Computed values

## amorphous InGaZnO4 (cooled at 270 K/ps), O atom (bonded to 1 In, 1 Ga and 1 Zn at 1.80 to 2.15 Å), defect-free, quenched sample 3
LAK on r2SCAN geometries results
remark: such values missed their lab check; a learned potential made the glass
C_Q(¹⁷O): 5.23 MHz